DFT results

Compound, Space group, System, Method, Result
Be₄GeO₆, P3, carriers: electrons, "PBEsol, with HSE06's band energies", "μ_e (best axis, full e–ph matrix elements) 140 cm2/V·s; in-plane (basal) mobility of electrons in a uniaxial crystal 120 cm2/V·s; electron mobility along the c axis 140 cm2/V·s; weighted electron mobility μ(m*_DOS/m_e)^(3/2) 51 cm2/V·s; electron momentum relaxation time 41 fs; abs(S) at n_e = 10¹⁸ cm⁻³ (same model) 360 uV/K"
Sr₂Mg₂As₃, C2/m, -, "a photodiode's simulation (drift-diffusion, with HSE06's gap and AMSET on r2SCAN's bands)", photodiode cut-off frequency 1.31 GHz; η × f_3dB 1.31 GHz; photocurrent density at saturation 117.8 A/cm²; quantum efficiency under 670 nm illumination 100 %
Cu₆Be₆Zn, I4/mmm, (001)-oriented surface, r²SCAN, vacuum work function 4.20 eV
(NO)(CO₂)(BF₄), P2₁/m, -, HSE06, theoretical direct gap E_g^dir 3.93 eV
TaRu₂H, Immm, -, rev-vdW-DF2, theoretical band gap 0.00 eV
AlGe₂AsO₈, Immm, (010)-oriented surface, r²SCAN, γ_surf 1.09 J m-2
Ba₃FeWMoO₉, P4mm, "wavelength: 555, thickness: 200", "r2SCAN, from the optical spectrum", Drude plasma frequency 2.43 eV
NaTlS, Pnma, -, r²SCAN, bulk elastic modulus 31 GPa